Calculated properties

[r²SCAN+rVV10] HfCl4 adsorbed on α-cristobalite SiO2(101) with 4.9 Si-CH3 per nm², coverage 0.61 per nm², intact: min. nonbonded d(Hf···H), Hf in adsorbate, H in surface = 2.93 angstrom, largest change in hafnium-chlorine bond length on adsorption = 0.010 angstrom